DFT results

Formula & Case & Functional & Remark & Work function [eV] \\
\hline
GaSbTe₃ & 2D form & PBE & - & 5.01 \\
ZnIn₂S₄ (zinc thioindate) & 2D form, +1.5% uniaxial strain along a shortest lattice vector & PBE & doubtful & 6.76 \\
Nb₂S₃Se & 2D form, on the lattice of Mo2S3Se & PBE & doubtful & 5.83 \\
WMoTe4 & sheet & HSE06 & doubtful: this k-mesh is coarse for a metal & 4.60 \\
WMoO6 & sheet, -0.75% biaxial strain in its plane & RPBE & doubtful & 7.65 \\
FeI₂ (iron diiodide) & 2D form, +1.2% biaxial strain in its plane & HSE03 & doubtful: this k-mesh is coarse for a metal & 5.26 \\
SnZrSe₄ & 2D form, -0.8% biaxial strain in its plane & PBE+SOC & - & 5.71 \\
WNbS₄ & 2D form, +2.4% biaxial strain in its plane & r2SCAN & - & 6.14 \\
MoNbS₄ & 2D form, +3% uniaxial strain in its plane, at right angles to a shortest lattice vector, other dimensions held & r2SCAN & - & 6.19 \\
VWNbS₆ & 2D form & PBE & doubtful & 5.80 \\
PtVS₂Se₂ & 2D form & HSE06 & doubtful: this k-mesh is coarse for a metal & 6.10 \\
GaLiSSe & 2D form & PBE & doubtful: the cell's symmetry or starting geometry may have kept it from a lower structure & 6.39 \\
FeBr₂ (iron dibromide) & 2D form & r2SCAN & - & 5.28 \\
SnHfS₂Se₂ & 2D form, +1% uniaxial strain in its plane, at right angles to a shortest lattice vector & RPBE & doubtful & 5.98 \\
CoBr₂ (cobaltous bromide) & 2D form, on the lattice of CoCl2 & PBE & - & 5.53 \\
NbTe₂ (niobium(IV) telluride) & 2D form & r2SCAN & - & 4.74 \\
SnSeTe & sheet, on the lattice of MoSeTe & HSE06 & doubtful: this k-mesh is coarse for a metal & 5.64 \\
VSSe & 2D form & PBE & - & 5.18 \\
Nb₂SSe₃ & 2D form, on the lattice of Re2SSe3 & LDA & doubtful & 5.66 \\
NiSe & sheet & PBEsol & - & 4.55 \\
SnZrSe₃Te & 2D form, on the lattice of ZrTiSe3Te & HSE06 & doubtful: this k-mesh is coarse for a metal & 4.93 \\
V₃Se₄S₂ & 2D form, on the lattice of Sn3Se4S2 & PBEsol & - & 5.59 \\
Sn₂VS₆ & 2D form & MS2 & doubtful & 6.00 \\
CoCl₂ (cobaltous chloride) & 2D form & LDA & - & 6.08 \\